First-principles data

[HSE06 ΔSCF on r2SCAN+rVV10 geometries] α-cristobalite SiO₂(101) slab with single (Q3) silanols at a coverage of 4.9 nm⁻², C atom (in C5H5MgO3; bonded to H and 2 C; C-C 1.34 to 1.47 Å) of the adsorbed product of the step O-Mg(C5H5)* + O3 → O-Mg(C5H5O3)* (earlier: MgCp2 binds at O-H and loses Cp as CpH), areal coverage of 0.61 per square nanometer (remark: not checked against measurements; the product may have lower forms): C 1s binding energy minus that of C bonded to H, 2 C and Mg in gaseous MgCp2 = -0.47 eV
[r2SCAN ΔSCF on r2SCAN+rVV10 geometries] amorphous HfO₂ surface with OH at an areal density of 6.7 nm⁻², C atom (in C6H18N3Zr; bonded to 3 H and N; one of 6 alike) of the adsorbed product of the step O-H* + Zr(NMe2)4 → O-Zr(NMe2)3* + HNMe2, areal coverage of 0.84 per square nanometer (remark: not checked against measurements; one small patch, and a learned potential made the glass; the product may have lower forms): ΔBE C 1s vs. isolated Zr(NMe2)4 molecule (C bonded to 3 H and N, 8-atom average) = -1.25 eV, initial-state part of the C 1s shift (relative to C bonded to 3 H and N in gaseous Zr(NMe2)4, a mean over 8 such atoms) = -0.18 eV, screening contribution to the C 1s CLS vs. C bonded to 3 H and N in gas-phase tetrakis(dimethylamido)zirconium, mean of 8 such atoms = -1.07 eV